Compound, Case, Theory, Remark, Result
amorphous Si3N4 surface with 4.3 NH2 and 4.3 NH groups per nm², "surface N atom (bonded to H and Si, and to C of the adsorbate; 0.4 Å below the adsorbate-free surface's top heavy atom) beside reacted CO (inserted into a surface Si-N bond), θ = 0.86 nm⁻²", PBEsol ΔSCF on r2SCAN+rVV10 geometries, "its lab check passed, but had no case like this; one small patch, and a learned potential made the glass; the surface is metastable, as it has a lower form; other products may be lower", "core-level N 1s binding energy (from the vacuum level of the adsorbate-free surface, calibrated to one measured line) 402.78 eV; core-level N 1s binding-energy shift (relative to the substrate's own line) 1.62 eV"
(101) surface of α-cristobalite SiO2 with a single-silanol density of 4.9 nm⁻², "N atom (in C6H20GeHfN3O3; bonded to 2 C and Hf; one of 3 alike) of the adsorbed product of the step Ge-O-H* + Hf(NMe2)4 → Ge-O-Hf(NMe2)3* + HNMe2 (earlier: GeCl4 binds at O-H and loses Cl as HCl, then H2O replaces the grafted group's Cl with OH, releasing HCl (three times)), θ = 0.61 nm⁻²", r2SCAN ΔSCF on r2SCAN+rVV10 geometries, "its lab check passed, but had no case like this; the product may have lower forms", "core-level N 1s binding energy (from the vacuum level of the adsorbate-free surface, calibrated to one measured line) 402.90 eV"
Ru(0001)-(2×2) with 0.25 ML of O in hcp sites, "N atom (bonded to 2 H and C, and to Ru of the surface; donating an H bond to O) of intact adsorbed BuNH2, θ = 0.99 nm⁻²", RPBE ΔSCF on r2SCAN+rVV10 geometries, "its lab check passed, but had no case like this", "core-level N 1s binding energy (from the Fermi level, calibrated to one measured line) 399.64 eV"
monoclinic ZrO2(010) between TiN(001) electrodes with 5.5 more O per nm², mean line of the regular N atoms inside the electrode in a stack, PBEsol ΔSCF on r2SCAN geometries, one small model of the interface, "core-level N 1s binding energy (from the Fermi level, calibrated to one measured line) 397.40 eV"
clean TiN(100) surface, "N atom (in C9H24HfN3; bonded to 2 C and Hf, and to Ti of the surface; one of 2 alike) of the adsorbed product of the step Hf(NEtMe)4 → Hf(NEtMe)3* + NEtMe*, θ = 0.86 nm⁻²", PBEsol ΔSCF on r2SCAN+rVV10 geometries, "its lab check passed, but had no case like this; the product may have lower forms; the hole is probably overscreened in this small cell", "core-level N 1s binding energy (from the Fermi level, calibrated to one measured line) 399.40 eV; core-level N 1s binding-energy shift (relative to the substrate's own line) 1.96 eV"
amorphous Al2O3 with 7.2 OH per nm², "N atom (in C6H19AlN3; bonded to H, 2 C and Al; donating an H bond to O) of reacted Al(NMe2)3 (turned into C6H19AlN3 (with H from the slab, on Al and O)), coverage 0.90 per nm²", HSE06 ΔSCF on r2SCAN+rVV10 geometries, "its lab check passed, but had no case like this; one small patch, and a learned potential made the glass; the surface is metastable, as it has a lower form; other products may be lower", "core-level N 1s binding energy (from the vacuum level of the adsorbate-free surface, calibrated to one measured line) 406.08 eV"